orthorhombic BaPdBiSb [Cmcm, orthorhombic] by r²SCAN+rVV10 → E_form -0.8 eV/atom
orthorhombic Y3Pt4Si4 [Immm, orthorhombic] by DFT (r2SCAN) → E_form -1.2 eV/atom